PdIn [C2/m, #12]
functional: r²SCAN
volume: 18.7 Å³ per atom

Y3Pt4Ge2 [C2/m]
functional: r²SCAN
volume: 19.8 Å³ per atom

Sr4Zn [I4/mmm, #139]
functional: r²SCAN
volume: 44.7 Å³ per atom

Ba3UHf2O9 [P-3m1, #164]
functional: r2SCAN+U
volume: 15.6 Å³ per atom